Computed values

1. anion fragmentation (GeF(NH<sub>2</sub>)<sub>3</sub>⁻ → GeF(NH<sub>2</sub>)<sub>2</sub> + NH<sub>2</sub>⁻, gas phase): ωB97M-V//ωB97X-D3(BJ) (remark: not checked against measurements; the ion is at best metastable) dissociation energy at 0 K 2.66 eV
2. gas-phase dissociation ZrCp(OH)2⁺ → ZrCp(OH)⁺ + OH: ωB97M-V//ωB97X-D3(BJ) (remark: not checked against measurements) dissociation energy at 0 K 5.23 eV